Formula & System & Method & Remark & Result \\
\hline
amorphous SiO2 on amorphous InGaZnO4 & Si atom (bonded to 1 H at 1.53 Å and 3 O at 1.60 to 1.61 Å; bonded to the added H; 1.2 Å into the amorphous SiO2 from the interface) at an O vacancy with added H (charge +1; 0.4 Å into the amorphous SiO2 from the interface) in a stack & r²SCAN ΔSCF on HSE06 geometries & atoms' shifts narrowly missed their lab check; one small model of the interface; the frozen core made Si's shifts 12% too large in test molecules & core-level Si 2p binding-energy shift (relative to the same atom without the defect) 0.35 eV \\
Si4O5N2 on Si(001) & Si atom (bonded to 2 O at 1.63 to 1.65 Å and 2 Si at 2.39 to 2.50 Å; 2.7 Å from the defect's centre; 0.5 Å into the Si from the interface) at interstitial H (charge -1; 0.7 Å into the Si from the interface) in a stack & r²SCAN ΔSCF on HSE06 geometries & atoms' shifts narrowly missed their lab check; one small model of the interface; the frozen core made Si's shifts 12% too large in test molecules & core-level Si 2p binding-energy shift (relative to the same atom without the defect) -0.73 eV \\
model 2 of the SiO2/Si3N4 interface & Si atom (bonded to 4 O at 1.61 to 1.64 Å; 0.3 Å into the amorphous Si3N4 from the interface) in a stack & r²SCAN ΔSCF on HSE06 geometries & atoms' shifts narrowly missed their lab check; one small model of the interface; the frozen core made Si's shifts 12% too large in test molecules & core-level Si 2p binding-energy shift (relative to the mean line inside the amorphous Si3N4) 1.66 eV \\
4H-SiC & Zn_{Si} defect, 4H polytype, charge -2, on the Si site with 4 C at 1.89 to 1.90 Å, atom: Si with 4 C at 1.82 to 1.91 Å, 3.1 Å from the defect & HSE06 ΔSCF on r²SCAN geometries & such values missed their lab check; the frozen core may make Si's shifts 10 to 20% too large & core-level Si 2p binding-energy shift (relative to the same site in the perfect crystal) -0.99 eV; core-level Si 2p binding-energy shift (relative to the mean over Si's sites in the perfect crystal) -0.98 eV \\